Calculated properties

monoclinic TiWNiAl5 (P2), +1.5% strain applied along the [010] axis by GGA-PBEsol => reflectance (589 nm) 46.78 %, refractive index n (λ = 589 nm) 3.416, extinction coefficient at 589 nm 2.485, refractive index n (λ = 193 nm) 1.552, extinction coefficient at 193 nm 2.881
Nb2Co3Zn2 (R-3m), no spin by r²SCAN => reflectance (589 nm) 50.23 %, refractive index n (λ = 589 nm) 3.891, extinction coefficient at 589 nm 2.712, refractive index n (λ = 193 nm) 1.105, extinction coefficient at 193 nm 2.524
NiCo2Ge2 (Pmma) by r²SCAN => reflectance (589 nm) 50.91 %, refractive index n (λ = 589 nm) 2.592, extinction coefficient at 589 nm 2.867, refractive index n (λ = 193 nm) 1.913, extinction coefficient at 193 nm 2.536
tetragonal WMn2Ge (P4/mmm), +2.25% (001) biaxial strain by r²SCAN-L => reflectance (589 nm) 62.08 %, refractive index n (λ = 589 nm) 3.584, extinction coefficient at 589 nm 4.098, refractive index n (λ = 193 nm) 1.478, extinction coefficient at 193 nm 2.754
rhombohedral FeCuSb2O6 (R3) by GGA-PBEsol (remark: doubtful: the cells may be in different spin or electronic states, so their differences needn't come from the stated change) => reflectance (589 nm) 23.24 %, refractive index n (λ = 589 nm) 2.704, extinction coefficient at 589 nm 0.609, refractive index n (λ = 193 nm) 1.756, extinction coefficient at 193 nm 1.157
rhombohedral TaCo3 (R-3m) by r²SCAN => reflectance (589 nm) 59.69 %, refractive index n (λ = 589 nm) 5.363, extinction coefficient at 589 nm 3.567, refractive index n (λ = 193 nm) 1.330, extinction coefficient at 193 nm 2.549
trigonal CsInBiH (P3m1) by MS-PBEl => reflectance (589 nm) 35.62 %, refractive index n (λ = 589 nm) 3.593, extinction coefficient at 589 nm 1.108, refractive index n (λ = 193 nm) 0.634, extinction coefficient at 193 nm 1.464
orthorhombic TaReTe4 (Amm2) by TASK => reflectance (589 nm) 37.91 %, refractive index n (λ = 589 nm) 3.976, extinction coefficient at 589 nm 0.924, refractive index n (λ = 193 nm) 1.702, extinction coefficient at 193 nm 2.196
B2 TiPt by r²SCAN (remark: doubtful: two programs disagree under PBEsol) => reflectance (589 nm) 35.42 %, refractive index n (λ = 589 nm) 1.578, refractive index n (λ = 193 nm) 1.762, extinction coefficient at 193 nm 1.946
MgZnSiAl2 (I4mm), +2% uniaxial strain along [110] by r²SCAN => reflectance (589 nm) 55.38 %, refractive index n (λ = 589 nm) 5.475, extinction coefficient at 589 nm 2.675, extinction coefficient at 193 nm 2.269
orthorhombic silver aluminum disulfide (Amm2), in the AgAlSe2 lattice by r²SCAN+D4 (remark: doubtful: a control may not isolate what it is meant to, or may not be quite as described) => reflectance (589 nm) 18.80 %, refractive index n (λ = 589 nm) 2.476, extinction coefficient at 589 nm 0.338, refractive index n (λ = 193 nm) 2.232, extinction coefficient at 193 nm 1.335; vs experimental value: unstrained AgAlS2 (chalcopyrite, I-42d): refractive index = 2.3
MoSn2S2Se4 (P3m1), at 1.5 GPa by r²SCAN+rVV10 => reflectance (589 nm) 27.97 %, refractive index n (λ = 589 nm) 3.143, extinction coefficient at 589 nm 0.537, refractive index n (λ = 193 nm) 2.242, extinction coefficient at 193 nm 2.289
tetragonal Cu3AsS4, pressure: 1.5 GPa by GGA-PBEsol => reflectance (589 nm) 32.26 %, refractive index n (λ = 589 nm) 3.312, extinction coefficient at 589 nm 0.981, refractive index n (λ = 193 nm) 2.541, extinction coefficient at 193 nm 1.609; vs experimental value: Cu3AsS4 (enargite, Pmn21) at ambient pressure: refractive index = 2.93 (middle principal value)
tetragonal WPtCu (I4mm) by DFT-LDA => reflectance (589 nm) 49.78 %, refractive index n (λ = 589 nm) 3.307, extinction coefficient at 589 nm 2.791, refractive index n (λ = 193 nm) 1.401, extinction coefficient at 193 nm 2.426
tetragonal Fe7Pt (P4/mmm) by GGA-PBEsol => reflectance (589 nm) 59.00 %, refractive index n (λ = 193 nm) 1.266
tetragonal ordered W0.5Mo0.5Pd2 (P4/mmm), strained +1.5% in shear between [001] and [110] by MVS => reflectance (589 nm) 64.10 %, refractive index n (λ = 589 nm) 2.358, extinction coefficient at 589 nm 3.873, refractive index n (λ = 193 nm) 0.973, extinction coefficient at 193 nm 2.413
L12 Pt3Sn (Pm-3m) by MVS => reflectance (589 nm) 61.98 %, refractive index n (λ = 589 nm) 4.348, extinction coefficient at 589 nm 4.140, refractive index n (λ = 193 nm) 1.721, extinction coefficient at 193 nm 1.858
orthorhombic LaSbS (Pmmn), in the LaAsS lattice by r²SCAN => reflectance (589 nm) 35.10 %, refractive index n (λ = 193 nm) 1.963, extinction coefficient at 193 nm 2.174
trigonal ordered Ga2BiAs0.75Sb0.25 (P3m1) by GGA-PBEsol => reflectance (589 nm) 47.59 %, refractive index n (λ = 589 nm) 4.641, extinction coefficient at 589 nm 1.897, refractive index n (λ = 193 nm) 0.861, extinction coefficient at 193 nm 2.263
hexagonal MoNbGe2 (P-6m2), pressure: 5 GPa by r²SCAN => reflectance (589 nm) 40.81 %, refractive index n (λ = 589 nm) 2.636, extinction coefficient at 589 nm 2.143, refractive index n (λ = 193 nm) 1.863, extinction coefficient at 193 nm 2.112
CaZnCdWO6 (R3) by r²SCAN => reflectance (589 nm) 15.64 %, refractive index n (λ = 589 nm) 2.308, extinction coefficient at 589 nm 0.000, refractive index n (λ = 193 nm) 1.700, extinction coefficient at 193 nm 0.639
tetragonal La5As4Bi (I4/mmm), -2% strain applied along the [110] axis by r²SCAN => reflectance (589 nm) 33.35 %, refractive index n (λ = 589 nm) 3.167, extinction coefficient at 589 nm 1.281, refractive index n (λ = 193 nm) 1.518, extinction coefficient at 193 nm 2.471
post-perovskite magnesium metasilicate by GGA-PBEsol => reflectance (589 nm) 9.148 %, refractive index n (λ = 589 nm) 1.867, extinction coefficient at 589 nm 0.000, refractive index n (λ = 193 nm) 2.086, extinction coefficient at 193 nm 0.154; vs experimental value: MgSiO3 (clinoenstatite): refractive index = 1.654 (at 589 nm, single value for biaxial crystal)
orthorhombic ZrNbCN (Pmma), +0.5% (001) biaxial strain by GGA-PBEsol => reflectance (589 nm) 36.93 %, refractive index n (λ = 589 nm) 2.439, extinction coefficient at 589 nm 1.908, refractive index n (λ = 193 nm) 2.160, extinction coefficient at 193 nm 2.321